| Crystal | System | Method | Remark | Result |
|---|---|---|---|---|
| V_O+2H complex in a-InGaZnO4 | mean across sites | r2SCAN + transition-state theory | a learned potential made the glass; not checked against measurements | log10(k/s⁻¹) of the lowest-barrier metal-to-metal H hop at 100 °C, q = 0 3.1; log10(k/s⁻¹) of the lowest-barrier metal-to-metal H hop at 250 °C, q = 0 6.0; log10(k/s⁻¹) of the lowest-barrier metal-to-metal H hop at 400 °C, q = 0 7.6 |
| interstitial H in amorphous In-Ga-Zn-O with an In:Ga:Zn atomic ratio of 3:1:2 | mean across sites | DD-PBE0 + transition-state theory with r2SCAN prefactors | a learned potential made the glass; not checked against measurements; only 8 of 28 sites gave a value; in r2SCAN it would probably ionise first at some sites; a larger cell would probably lower r2SCAN's barrier at most sites | log10(k/s⁻¹) for the lowest-barrier M–H → hydroxyl conversion at 100 °C, q = -1 -3.1; log10(k/s⁻¹) for the lowest-barrier M–H → hydroxyl conversion at 250 °C, q = -1 1.6; log10(k/s⁻¹) for the lowest-barrier M–H → hydroxyl conversion at 400 °C, q = -1 4.2 |